DFT results

Q: What does transition-state theory on r²SCAN+rVV10 (no better than guessing on published processes) give for the initial uptake of Ge2H6 with no inhibitor on dimerized Ge(100) (2×1) with one Ge-H bond on every dimer atom vs. a-SiO2 with [OH] = 4.1 nm⁻² (precursor at 10 Pa) (remark: this method missed its lab check on sticking probabilities; first steps on ideal surfaces, not a film's selectivity; one patch of a glass that a learned potential made; the slab has a lower form; this approach missed its lab check on selectivity; uptake on H-terminated Ge may be too low)?
A: The log10 of the uptake rate on H-terminated Ge normalized to that on SiO2 at 400 °C is -0.9, the log10 of the uptake rate on H-terminated Ge normalized to that on SiO2 at 500 °C is -0.7 and the log10 of the uptake rate on H-terminated Ge normalized to that on SiO2 at 600 °C is -0.6.